Q: What does r²SCAN give for a free-standing [100] nanowire (d = 0.96 nm) of TiN (Fm$\bar{3}$m, #225) (32 atoms per unit cell, composition Ti$_{16}$N$_{16}$) (remark: not checked against measurements; magnetic here, unlike the bulk, perhaps spuriously)?
A: The E − E$_{bulk}$ per atom at 0 K is 0.468 eV per atom and the excess energy per unit nominal surface area at 0 K is 1.89 J/m^2.

Q: What does RPBE on rescaled r2SCAN geometries give for a free-standing [100] nanowire (d = 1.46 nm) of RhAl (Pm$\bar{3}$m, #221) (38 atoms per unit cell, composition Al$_{19}$Rh$_{19}$) (remark: not checked against measurements)?
A: The E − E$_{bulk}$ per atom at 0 K is 0.458 eV per atom and the excess energy per unit nominal surface area at 0 K is 1.98 J/m^2.

Q: What does PBEsol on rescaled r2SCAN geometries give for a substrate-free layer, 1.78 nm thick, parallel to the (11$\bar{2}$0) plane of MoP (P$\bar{6}$m2, #187) (11-atomic-layer-thick film) (remark: not checked against measurements)?
A: The E − E$_{bulk}$ per atom at 0 K is 0.276 eV per atom and the excess energy per unit nominal surface area at 0 K is 2.76 J/m^2.

Q: What does r²SCAN give for a substrate-free layer, 1.77 nm thick, parallel to the (110) plane of Cu (Fm$\bar{3}$m, #225) (14-atomic-layer-thick film) (remark: not checked against measurements)?
A: The E − E$_{bulk}$ per atom at 0 K is 0.145 eV per atom and the excess energy per unit nominal surface area at 0 K is 1.80 J/m^2.

Task: estimate the RPBE on rescaled r2SCAN geometries result for a substrate-free layer, 0.76 nm thick, parallel to the (100) plane of Rh (Fm$\bar{3}$m, #225) (4-atomic-layer-thick film) (remark: not checked against measurements).
Answer: E − E$_{bulk}$ per atom at 0 K 0.504 eV per atom and excess energy per unit nominal surface area at 0 K 2.18 J/m^2

Task: estimate the RPBE on rescaled r2SCAN geometries result for a substrate-free layer, 3.13 nm thick, parallel to the (100) plane of RuAl (Pm$\bar{3}$m, #221) (21-layer slab, Al-terminated on both sides) (remark: not checked against measurements).
Answer: E − E$_{bulk}$ per atom (0 K, μ of excess atoms set to that of metallic Al) 0.032 eV per atom and excess energy per unit nominal surface area at 0 K with metallic aluminum as the reference for surplus atoms 0.59 J/m^2

Q: What does RPBE on rescaled r2SCAN geometries give for a free-standing [111] nanowire (d = 0.98 nm) of Ag (Fm$\bar{3}$m, #225) (31 atoms in one repeat length) (remark: not checked against measurements)?
A: The E − E$_{bulk}$ per atom at 0 K is 0.325 eV per atom and the excess energy per unit nominal surface area at 0 K is 0.70 J/m^2.

Q: What does PBEsol on rescaled r2SCAN geometries give for a free-standing [100] nanowire (d = 1.52 nm) of Nb (Im$\bar{3}$m, #229) (33 atoms in one repeat length) (remark: not checked against measurements)?
A: The E − E$_{bulk}$ per atom at 0 K is 0.737 eV per atom and the excess energy per unit nominal surface area at 0 K is 2.51 J/m^2.